Computed values

When Ni on Si's site in 3C-SiC [F-43m] (3C polytype, charge 0, spin 1, about Cs symmetry, nucleus: Si with 4 C at 1.88 to 1.90 Å, 3.1 Å from the atom with the most spin, mean of 2 alike) is calculated with r2SCAN on HSE06 geometries (remark: the isotropic part lacks core polarization), the Si-29 contact hyperfine constant is -6.46 MHz and the anisotropic HF interaction constant b for ²⁹Si (defined by A∥ = a + 2b) is -0.63 MHz.